Calculated properties

RhSi [Pnma, orthorhombic], 0.2 at.% Rh-rich
functional: RPBE + dilute-defect thermodynamics
remark: the same calculation in r2SCAN missed its lab check on diffusion in compounds
total effective barrier to diffusion via V_Si in the a direction at 300 °C, formation and migration included: 2.03 eV

W5Si3 [I4/mcm, tetragonal], 0.2 at.% W-rich
functional: PBEsol + dilute-defect thermodynamics
remark: the same calculation in r2SCAN missed its lab check on diffusion in compounds; a lower path may exist
effective activation energy for Si-vacancy-mediated diffusion in the basal plane at 300 °C (formation + migration): 6.26 eV
total effective activation energy Q for diffusion perpendicular to the c axis by the Si antisite/vacancy defect pair at 300 °C, sum of formation and migration terms: 7.18 eV
total effective activation energy Q for diffusion perpendicular to the c axis by the W antisite/vacancy defect pair at 300 °C, sum of formation and migration terms: 5.80 eV
effective activation energy of diffusion perpendicular to the c axis at 300 °C, W interstitial mechanism, formation and migration included: 6.83 eV

Zr2Si [I4/mcm, tetragonal], 0.2 at.% Si-rich
functional: PBEsol + dilute-defect thermodynamics
remark: the same calculation in r2SCAN missed its lab check on diffusion in compounds
E_a,eff for V_Si-mediated diffusion along [001] at 300 °C (formation + migration): 5.68 eV
E_a,eff for V_Zr-mediated diffusion along [001] at 300 °C (formation + migration): 4.71 eV
Arrhenius activation energy of D_c for the Zr antisite-vacancy pair at 300 °C, including defect formation and migration: 11.20 eV
effective diffusion activation energy parallel to c at 300 °C, divacancy mechanism, including formation and migration terms: 7.37 eV
effective diffusion activation energy, interstitial Si, c direction, 300 °C, including formation and migration contributions: 2.71 eV
effective diffusion activation energy, interstitial Zr, c direction, 300 °C, including formation and migration contributions: 7.21 eV

Ti5Si3 [P63/mcm, hexagonal], 0.2 at.% Ti-rich
functional: RPBE + dilute-defect thermodynamics
remark: the same calculation in r2SCAN missed its lab check on diffusion in compounds
E_a,eff for V_Si-mediated diffusion along [001] at 300 °C (formation + migration): 3.16 eV
E_a,eff for V_Ti-mediated diffusion along [001] at 300 °C (formation + migration): 4.56 eV
Arrhenius activation energy of D_c for the Ti antisite-vacancy pair at 300 °C, including defect formation and migration: 2.93 eV
effective diffusion activation energy parallel to c at 300 °C, divacancy mechanism, including formation and migration terms: 4.68 eV
effective diffusion activation energy, interstitial Si, c direction, 300 °C, including formation and migration contributions: 4.75 eV
effective diffusion activation energy, interstitial Ti, c direction, 300 °C, including formation and migration contributions: 2.71 eV

TiSi2 [Cmcm, orthorhombic], 0.2 at.% Ti-rich
functional: r²SCAN + dilute-defect thermodynamics
remark: this method missed its lab check on diffusion in compounds
total effective barrier to diffusion via V_Si in the a direction at 300 °C, formation and migration included: 1.02 eV
effective activation energy for Si interstitial-mediated diffusion along the a axis at 300 °C (formation + migration): 5.91 eV